formula; symmetry; theory; result
Y4SiTe2S; P2/m; r²SCAN+rVV10; "closest Y–Si contact distance 2.80 Å; closest Y–S contact distance 2.82 Å; closest Y–Te contact distance 3.10 Å"
C6H10BaNiO11; Cc; r²SCAN+U+rVV10; "band gap pressure coefficient 9.7 meV/GPa; calculated ∂E_g/∂(ln V) -0.24 eV; calculated dE_g^dir/d ln V 0.13 eV; d ln M/d ln V -0.02; K 24.7 GPa"
Sr2Ga2Ge; C2/m; r2SCAN meta-GGA; "Ga 4s electron count per atom (filled states) 1.3; occupied Ga 4s band center relative to the Fermi level -6.35 eV; Ga 4p electron count per atom (filled states) 2.6; occupied Ga 4p band center relative to the Fermi level -2.23 eV; Ge 4s electron count per atom (filled states) 1.3; occupied Ge 4s band center relative to the Fermi level -8.94 eV"
K3CuF6; P21/c; r2SCAN meta-GGA; calculated E_gap 2.33 eV